DFT results

RPBE ΔSCF on r²SCAN+rVV10 geometries gives a Mo atom (in Cl2MoO; bonded to O and 2 Cl, and to 2 Rh of the surface) of reacted MoOCl4 (split into Cl2MoO (on Rh) and 2 × Cl (on Rh)) on bare Rh(111) (coverage 1.01 per nm²) (remark: its lab check passed, but had no case like this; its calibration, in a metal, may not carry over; other products may be lower; less sure for a transition metal in a compound) a Mo 3d5/2 BE (vs. EF, one-point calibration to experiment) of 229.18 eV.
r²SCAN gives an In atom (bonded to 5 O at 2.05 to 2.23 Å) in indium zinc oxide (amorphous, 5 In per 1 Zn) (quenched sample no. 5, free of defects) (remark: such values missed their lab check, which had only other elements; a learned potential made the glass; the sign means little, as η is near 1) a quadrupole coupling constant C_Q of ¹¹⁵In of 257 MHz and a quadrupolar asymmetry of 0.98.
harmonic transition-state theory on optB88-vdW//rev-vdW-DF2 gives the reaction Zr(MeCp)* + H* → Zr* + MeCpH* on Al-terminated D023-ZrAl3(110) (MeCpH: 1-methylcyclopentadiene) (remark: the same calculation in rev-vdW-DF2 missed its lab check on barriers; the path's real top is probably higher; a lower minimum lies just before the saddle; only an estimate, as no saddle converged) a log10 of the forward rate coefficient in s⁻¹ per surface site at 200 °C, for unit coverages of the reactants of -19.1, a log10 of the forward rate coefficient in s⁻¹ per surface site at 300 °C, for unit coverages of the reactants of -13.5 and a log10 of the forward rate coefficient in s⁻¹ per surface site at 400 °C, for unit coverages of the reactants of -9.6.
PBEsol on HSE06 geometries predicts that Fe on Hf's site in HfSiO4 in I41/amd (charge -1, spin 5/2, about D2d symmetry, nucleus: Hf with 8 O at 2.06 to 2.28 Å, 3.56 Å from the atom with the most spin, mean of 4 alike) (remark: hardly checked against measurements for such a metal; the isotropic part lacks core polarization) has a ¹⁷⁷Hf isotropic hyperfine parameter a_iso of -0.81 MHz and a ¹⁷⁷Hf dipolar HFC A_dip (A∥ = A_iso + 2A_dip) of 0.10 MHz.
r²SCAN gives an Pt atom occupying an Ti site in amorphous Ti₄₇N₃₃O₂₀ (mean of the per-site values) (remark: not checked against measurements; a learned potential made the glass) a substitutional formation energy referenced to bulk Pt and bulk Ti of 3.65 eV.
transition-state theory on PBEsol predicts that an isolated Ru adatom at the B-type step (triangular microfacet) on Pd(111) (remark: the same calculation in r2SCAN+rVV10 missed its lab check on barriers; the adatom is metastable, as it's lower once it enters or rearranges the surface; only a scale, as the barrier is under 3 kT) has a terrace hopping rate per path at 100 °C of 1.9e+11 s⁻¹, a terrace hopping rate per path at 250 °C of 3.9e+11 s⁻¹ and a terrace hopping rate per path at 400 °C of 5.9e+11 s⁻¹.
optB88-vdW//rev-vdW-DF2 predicts that the reaction MoH2Cp2* → MoHCp2* + H* on Mo(110) precovered with 1.7 (Cp) per nm² (1.75 nm² cell) (remark: the same calculation in rev-vdW-DF2 missed its lab check on clean surfaces' barriers; an adsorbate's ring lies on the surface, and has nearly left its metal) has an activation energy (Ea) relative to the adsorbed reactant state of 0.21 eV.
HSE06-D3(BJ)//r²SCAN+rVV10 predicts that the etch step (*O)SiF3 + HF(g) + H2O(g) → *OH + H2O(g) + SiF4(g) (HF breaking the last Si-O back bond, with H2O as the proton's relay; once the site has reacted with 2 HF) on α-quartz SiO2(10-10) with 7.6 vicinal silanols per nm² (1.31 nm² cell) (remark: r2SCAN+rVV10 missed its lab check on barriers; a higher saddle may lie on the way; a lower path may exist; the saddle covers only a later part of the step; the saddle covers only part of the step) has a reverse barrier from the adsorbed products of 0.94 eV.
r²SCAN+rVV10 predicts that an O vacancy near the interface of SiO2 on GaN(1-100) (0.7 Å into the amorphous SiO2 from interface 1, total charge 0, reaction: the O vacancy + H2 → 2 H on its cations) (remark: one path at one site in one model; an end point may not be fully relaxed; the path dips below its end; the end differs between HSE06 and r2SCAN; not checked against measurements) has a total-energy change from initial to final state of 0.99 eV.
ωB97M-V/SMD//B3LYP-D4 predicts that the third transition state in the aqueous cleavage of the Si-N bond of Si(OSiH3)(NH2)2-NHSiH3 (a cluster model of silicon oxynitride) by water (helped by NH3) (3 further explicit waters, etchant at 1 mol/L, associative path; at this point: H transfer) has a Si–N(leaving group) Wiberg bond index of 0.75, an IAO net charge q(Si) of the central atom of 1.74 e and an IAO charge q(N) of the leaving atom of -1.17 e.
rev-vdW-DF2//r²SCAN+rVV10 gives the reaction Ga(NMe2)* + F* + Ga(NMe2)3(g) → Ga(NMe2)2* + GaF(NMe2)2(g) at a top Ga atom (originally bonded to 6 F) on GaF3(01-12) at its sixfold site (2.01 nm² cell) (remark: not checked against measurements; a state may be metastable) a reaction energy ΔE for taking up the ligand of -0.37 eV.
r²SCAN gives nickel vacancy hopping in nickel disilicide in Fm3̄m (matrix self-diffusion) (remark: not checked against measurements; activation energies built on it missed their lab check) an activation energy for migration in three dimensions of 3.46 eV.
r²SCAN+rVV10 predicts that one He atom in amorphous As2Se3 (at one cell's lowest site, centred 2.98 Å from the nearest atom of the undisturbed glass, closest contact He to Se 3.08 Å, at rest) (remark: a learned potential made the glass) has an atoms-in-molecules (AIM) charge on helium of -0.02 e, a displacement of the most displaced atom of the amorphous host of 0.11 Å and an energy cost of deforming the glass of 0.01 eV.
HSE gives interstitial Ru in MgAl2O4 spinel in Fd-3m (with the pure elements as reservoirs) (remark: a lower state may be missing; the guest may have taken a host atom's site; a hybrid suits this metal reservoir poorly; not checked against measurements) a defect formation energy ΔHD,q (q = +4, EF = EV) of -4.47 eV.
rev-vdW-DF2 predicts that the band of the antisymmetric Al-C stretch of CH3 bonded to Al (mixed with the rock of CH3 bonded to Al; the higher in wavenumber of 2 such; 2 modes per cell) at the reacting site after the step O-SiMe3* + Al2Me6 → O-Al2Me5* + SiMe4 (earlier: SiMe3(NMe2) binds at O-H and loses NMe2 as HNMe2) on hydroxyl-terminated α-Al₂O₃(0001) (15.3 μ-OH/nm²) (supercell cross-section 1.4 nm²) (remark: not checked against measurements; the product may have lower forms) has an absolute IR intensity A per cell (E-field perpendicular to the surface) of 3.6 km/mol.
r²SCAN gives a Ga atom (bonded to 5 O; 3.62 Å from the defect) at an O vacancy with one H 2.2 Å away (charge -1; as H on metal; the missing O was bonded to 2 Ga and 1 Zn; the metals nearest to the vacant site are Ga at 1.2 Å, Zn at 1.9 Å, Ga at 2.4 Å, Ga at 2.7 Å and Zn at 3.1 Å) in amorphous Ga-Zn oxide (Ga:Zn = 2:1) (remark: such values missed their lab check; a learned potential made the glass; metals trap two of the electrons) a NQCC C_Q for Ga-71 of 12.0 MHz and a quadrupolar asymmetry of 0.34.
r²SCAN on r²SCAN+rVV10 geometries predicts that an In atom (in C2H6In; bonded to 2 C, and to 2 O of the surface) of the adsorbed product of the step O-H* + InMe3 → O-InMe2* + CH4 on ZnO(101̄0) (wurtzite), hydroxylated, with 3.0 terminal OH/nm², 3.0 bridging OH/nm² and 3.0 H₂O/nm² (areal coverage of 0.75 per square nanometer) (remark: the product may have lower forms) has a Bader atomic charge q(In) in the electronic ground state of 1.42 e, a QTAIM charge of In in the presence of the core hole, including the hole's charge of 1.82 e and an extra electrons in the adsorbate's Bader volumes with the core hole relative to the ground state (overestimate of charge transfer) of 0.22.
r²SCAN on HSE06 geometries predicts that the Si_Zr-Ga_Zr associate in m-zirconium dioxide (charge 0, spin 1/2, about C1 symmetry, nucleus: O with 1 Si at 1.64 Å, 1 Ga at 2.04 Å and 1 Zr at 2.19 Å, 4.25 Å from the atom with the most spin) (remark: a lower, rearranged state exists) has a ¹⁷O nuclear quadrupole coupling e²Qq/h of 2.99 MHz and a site spin magnetisation (Voronoi-cell integration) of 0.027 electrons.
DD-r²SCAN gives Ge on Si's site next to Pt on Si's site in diamond cubic Si in Fd-3m (net spin 1 μB at charge +1 and 0 μB at charge 0) (remark: the spin is unsure; the pair isn't bound at some charges; the carrier changes its orbital on the way; from an extrapolated curve; such barriers missed their lab check, and real ones can be far lower) an Eb,p (classical, CC diagram, q = 0 before capture) of 0.14 eV.
HSE06 on r²SCAN geometries gives an In atom (bonded to 6 O; to 5 O without the defect; 2.59 Å from the defect) at interstitial H (charge +1; as a hydroxyl; nearest metals In at 2.6 Å, In at 2.6 Å, In at 2.6 Å, In at 2.8 Å and In at 3.2 Å) in amorphous In-Ga oxide (In:Ga = 3:1) (remark: such values missed their lab check, which had only other elements; a learned potential made the glass; includes a lasting rearrangement of the glass) a quadrupole coupling constant C_Q of ¹¹⁵In of 411 MHz.
r²SCAN molecular dynamics predicts that one impact of a neutral 75 eV Ar atom on pristine copper (111) surface (incidence: normal, aim offset: 0.1 Å from center of widest top-layer gap, impact parameters: 1.36 Å (Cu, top) and 1.47 Å (Cu, top), slab: 0 K, depth origin: highest host atom (negative = above)) (remark: one trajectory, not a mean) has a projectile's kinetic energy 0.7 fs into the simulation of 75.03 eV, a projectile's kinetic energy 4.1 fs into the simulation of 74.93 eV, a projectile's kinetic energy 7.5 fs into the simulation of 74.55 eV, a projectile's kinetic energy 11 fs into the simulation of 72.95 eV, a projectile's kinetic energy 14.5 fs into the simulation of 67.00 eV and a projectile's kinetic energy 18.2 fs into the simulation of 50.47 eV.
HSE predicts that the F_O-Ca_Ga associate in monoclinic gallium(III) oxide (charge +1, spin 1/2, on the O site with 3 Ga at a mean 1.91 Å and the Ga site with 6 O at a mean 2.00 Å, about C1 symmetry, nucleus: Ca with 5 O at 2.13 to 2.31 Å and 1 F at 2.24 Å, part of the defect, 2.31 Å from the atom with the most spin) (remark: the isotropic part lacks core polarization) has a smallest principal ⁴³Ca hyperfine interaction constant by absolute value of 1.24 MHz, a Ca-43 hyperfine principal value with the intermediate modulus of 2.64 MHz and a principal ⁴³Ca hyperfine coupling largest in magnitude of 2.74 MHz.
rev-vdW-DF2//r²SCAN+rVV10 gives the initially clean α-MoO₃(010) surface with 5.4 O atoms per nm² each replaced by 2 Cl (1.29 nm^2 surface supercell) (remark: a rebuilt layer, which a real surface needn't reach; the slab may be too thin) an E_vac(modified) − E_vac(unmodified), each relative to the potential deep in the slab of -1.13 eV.
rev-vdW-DF2//r²SCAN+rVV10 gives the reaction O-H* + NbCl5 → O-NbCl4* + HCl (first ligand exchange) on hydroxylated m-HfO₂(1̄11) with 2.3 terminal and 2.3 bridging OH per nm² (slab area 1.31 nm² per cell) (remark: r2SCAN+rVV10 missed its lab check on barriers; a surface atom is also pulled from its site; other bonds change too; the path ends above the lowest product, and the step's own rise may be far lower; the saddle covers only part of the step) an overall barrier height including desorption, max(Ej − Ei) over all states i and later states j of 1.29 eV.
r²SCAN-D4//ωB97X-D3(BJ) predicts that an intermediate of the gas-phase ligand exchange Mo((CH3)3CN)2(N(CH3)2)2 + BH3 → MoH((CH3)3CN)2(N(CH3)2) + BH2N(CH3)2 (singlet, with both the reactant and the product bonds) (remark: not checked against measurements) has an enthalpy relative to the separated reactants at 298 K of -169.7 kJ/mol.
r²SCAN predicts that an O atom (bonded to 3 Ga; 2.38 Å from the defect) at interstitial H (charge -1; as H on metal; nearest metals Ga at 1.6 Å, Ga at 1.7 Å, Ga at 2.8 Å, Ga at 3.0 Å and Ga at 3.1 Å) in gallium zinc oxide (amorphous, 5 Ga per 1 Zn) (remark: not checked against measurements; a learned potential made the glass; usually not the lowest form at this charge; without the cell's charged background, about 0.2 eV higher per unit of positive charge; with the core hole its sign may differ) has an initial-state O 1s binding energy relative to the average for oxygen in the defect-free film of -0.46 eV and an initial-state O 1s core-level binding energy shift relative to the same atom in the defect-free structure of -0.44 eV.
r²SCAN+rVV10 predicts that RP-phase Ca₄Zr₃O₁₀ ((001) film at +2% biaxial strain, space group Pc, the ideal Ruddlesden-Popper cell's axes a ≤ b) (remark: this method missed its lab check; the Ruddlesden-Popper cell can't hold tilts that may lower it; r2SCAN+rVV10 missed a lab check of how strain shifts anatase's soft mode) has a soft-mode frequency (E ∥ a) of 203 cm-1, a soft-mode frequency (E ∥ b) of 203 cm-1, a soft phonon frequency for polarization along c of 139 cm-1, a soft-mode fraction of the ionic dielectric tensor component ε_ion,aa of 0.07, a ratio of the soft-mode dielectric strength to the ionic permittivity along b of 0.07 and a soft-mode share of the c-axis lattice permittivity of 0.14.
rev-vdW-DF2//r²SCAN+rVV10 gives the reaction O-H* + Ta(NMe2)5 → O-Ta(NMe2)4* + HNMe2 (first ligand exchange) on hydroxylated hexagonal La₂O₃(0001) surface with 10.0 OH/nm² (periodic surface cell, 1.20 nm²) (remark: not checked against measurements) an adsorption energy of the reactant before it reacts (negative values mean binding) of -0.90 eV, a reaction energy from separated reactants to separated products of -1.41 eV, a reaction energy for the lowest-energy site found, between separated reactants and separated products of -1.46 eV, a reaction energy to the adsorbed product state, referenced to the separated reactants, before desorption of -1.61 eV and an E_des of the gaseous product of 0.20 eV.
PBEsol on HSE06 geometries predicts that Be on B's site next to C on N's site in h-BN in P63/mmc (at the measured lattice, charge +1, spin 1/2, about Cs symmetry, nucleus: N with 2 B at 1.46 Å and 1 Be at 1.67 Å, with the most spin, mean of 2 alike) has an isotropic ¹⁴N hfcc of 14.3 MHz, a nitrogen-14 anisotropic hyperfine parameter (A∥ − a)/2 of 16.1 MHz, a ¹⁴N quadrupole coupling constant e²qQ/h of 2.24 MHz and a site spin magnetisation (Voronoi-cell integration) of 0.317 electrons.
r²SCAN-D4/SMD//B3LYP-D4 gives the H₂SO₄-facilitated splitting of the Si–N linkage of Si(OH)₃-N(SiH₃)₂ (a molecular model of silicon nitride) by water in aqueous media (microsolvated by 3 additional H2O, c(preassociated etchant) = 1 mol/L, associative path) (remark: this method missed its lab check) a Gibbs free energy change from the separated reactants to the product complex at 25 °C of -14.4 kJ/mol.
r²SCAN gives Ta substituting for Rh at the Σ3 (111)[1-10] symmetric tilt grain boundary in CsCl-type RhAl (one solute atom per 0.61 nm²) (remark: not checked against measurements; the fracture surfaces are metastable) a solute-induced change in the work of separation per solute atom in the Rice-Wang model, solute staying where cleavage leaves it (negative = embrittling) of 0.37 eV, a solute-induced change in work of separation, without solute migration to a more stable surface site of 0.10 J/m^2 and an E_seg^FS (substitutional in bulk RhAl → as-cleaved surface site, negative = bound) of -1.36 eV.
r²SCAN predicts that diffusion of interstitial iridium in niobium in Im3̄m has a net atomic charge of Ir from Bader analysis, lowest-energy state of -1.89 e, a μ(Ir) in the lowest-energy state of 0 μB, a relaxation volume in the lowest-energy state of 24.7 Å³ and a shortest Ir–Nb interatomic distance in the most stable configuration of 2.36 Å.